Re diffusion along the Σ9 (114)[1-10] symmetric tilt grain boundary in bcc Mo by GGA-PBEsol (remark: the same calculation in r2SCAN missed its lab check) => energy of the substitutional Re above the most stable state of Re there 0.00 eV, energy of the Re interstitial or interstitialcy above the most stable state of Re there 1.56 eV
WCl5* dissociation into WCl4* and Cl* on the Si-terminated (112) surface of tetragonal WSi2 with 18.5 preadsorbed W atoms per nm², 1.24 nm² cell by harmonic transition-state theory on RPBE//rev-vdW-DF2 (remark: an adsorbed state may be short-lived; it may split as it lands; the layer is metastable; the saddle is mainly another motion than the bond's breaking; may be too fast, as any rise to the separated fragments isn't counted; further bonds break past the saddle) => log10 of the forward rate constant in s⁻¹ (200 °C) 11.8, log10 of the forward rate constant in s⁻¹ (300 °C) 12.0, log10 of the forward rate constant in s⁻¹ (400 °C) 12.1
HfZrO4 (space group P21), cadmium dopant on a hafnium site (Cd_Hf), an ordered alloy by HSE06 hybrid DFT (remark: this charge state isn't settled) => distance from the Cd atom to its nearest neighbour, O (charge +2) 2.15 Å, displacement of the Cd atom from the lattice site (charge +2) 0.10 Å
indium gallium oxide (amorphous, 1 In per 2 Ga), Ga atom (bonded to 6 O; 3.15 Å from the defect) at interstitial H (charge -1; as H on metal; nearest metals In at 1.7 Å, In at 2.3 Å, Ga at 3.0 Å, In at 3.1 Å and Ga at 3.1 Å) by r2SCAN meta-GGA (remark: not checked against measurements; a learned potential made the glass; usually not the lowest form at this charge; without the cell's charged background, about 0.2 eV higher per unit of positive charge; with the core hole its sign may differ) => initial-state Ga 1s binding-energy shift (relative to its element's mean in the defect-free film) -0.30 eV, initial-state Ga 1s binding-energy shift (relative to the same atom without the defect) -0.02 eV
hexagonal VSi2 (space group P6222), oxygen atoms inserted at random interstitial positions, 3.2 per 100 lattice sites, begun with parallel moments by GGA-PBEsol (remark: the interstitials may not be on their most stable site) => density 4.70 g/cm³, volume change from the perfect crystal with as many sites (uncertain by 0.5 points or more) 2.4 %
zircon-type ZrSiO4, lanthanum–hydrogen defect pair (La_Zr–H_i), charge +1, spin 1/2, about C1 symmetry, nucleus: Si with 4 O at 1.61 to 1.67 Å, 2.99 Å from the atom with the most spin by r2SCAN on HSE06 geometries (remark: this charge is never the stable one) => net spin on the atom (in its Voronoi cell) -0.005 electrons
orthorhombic NiSi (space group Pnma), self-supporting film (orientation (001), thickness 1.11 nm), 16 atomic layers, both faces Si-terminated and cut 0.59 Å above the next Ni layer, with 5.9 H atoms/nm² adsorbed in an ordered layer on the top face, 300 K, current along [100] by r2SCAN meta-GGA (remark: not checked against measurements) => ballistic conductance per width 5.27 G₀/nm, ballistic conductance per cross-sectional area 0.366 ×10¹⁵ S/m², ratio to the bulk's ballistic conductance per area 0.566, ratio to the bulk's conductivity (at the same constant relaxation time) 0.303, ratio to the clean film's ballistic conductance (along the same crystal direction) 0.827
amorphous In-Ga-Zn oxide (In:Ga:Zn = 1:1:4), Ga atom (bonded to 4 O; 2.61 Å from the defect) at interstitial H (charge -1; as a hydroxyl; nearest metals Ga at 2.4 Å, Ga at 2.6 Å, Ga at 2.6 Å, Zn at 2.7 Å and Zn at 2.8 Å) by HSE06 on r2SCAN geometries (remark: such values missed their lab check; a learned potential made the glass; it may ionize in a larger cell; metals trap two of the electrons, and in HSE06 such forms are almost never as stable as charge +1; includes a lasting rearrangement of the glass; the sign means little, as η is near 1) => quadrupole coupling C_Q of ⁷¹Ga 10.2 MHz